Calculated properties

We ran PBEsol on NbNi6Ge6 [P6/mmm] and found that its bulk elastic modulus is 181 GPa.
We ran PET-OMat-S (machine-learned potential) on Y2MgAl [P4/mmm] and found that its bulk elastic modulus is 50 GPa.
When Y3Pd2Mg4 [C2/m] is calculated with PET-OMAD-S (machine-learned potential), the bulk elastic modulus is 50 GPa.
When AgSnBi [I4mm] is calculated with LDA, the bulk elastic modulus is 70 GPa.
When MgYRh2Si2 [P-3m1] is calculated with PBEsol, the bulk elastic modulus is 124 GPa.
When CrOs3 [Pmmn] is calculated with PBEsol, the bulk elastic modulus is 391 GPa.
When SnSi5Ge6 [P3m1] is calculated with PET-OMat-S (machine-learned potential), the bulk elastic modulus is 65 GPa.
We ran MACE-MPA-0 (machine-learned potential) on CrPd5P [P4/mmm] and found that its bulk elastic modulus is 142 GPa.
When W2CrMn [Fm-3m] (on the lattice of V2CrMn) is calculated with SOGGA11, the bulk elastic modulus is 365 GPa.
We ran MACE-MPA-0 (machine-learned potential) on CrCu5 [Cmmm] and found that its bulk elastic modulus is 125 GPa.
When CoNi2Ge [P4/mmm] is calculated with r²SCAN+rVV10 (remark: doubtful), the bulk elastic modulus is 200 GPa.
We ran PET-OMat-S (machine-learned potential) on ordered PbS0.25Se0.75 [Cmmm] and found that its bulk elastic modulus is 46 GPa.
When Pd2Co8Ni [C2/m] is calculated with PET-OMat-S (machine-learned potential), the bulk elastic modulus is 173 GPa.
When MgTiRh4Zn2 [I-4m2] is calculated with PBEsol, the bulk elastic modulus is 188 GPa.
When MgBeZn2S4 [I-42m] is calculated with MACE-MPA-0 (machine-learned potential), the bulk elastic modulus is 71 GPa.
When Li2SiTeO6 [R3] is calculated with PBEsol, the bulk elastic modulus is 92 GPa.